{"compound": "oxygen vacancy close to the interface between amorphous Al₂O₃ and (-201) β-Ga₂O₃", "system": "4.4 Å into the amorphous Al2O3 from interface 2, at a site bonded to 3 Al", "method": "DFT-r2SCAN", "remark": "one site in one model; shallow levels aren't counted; a nearby site is lower; a lower state of another sort isn't counted; a lower structure may be missing", "stable charge across the gap of β-Ga2O3 [e]": 2}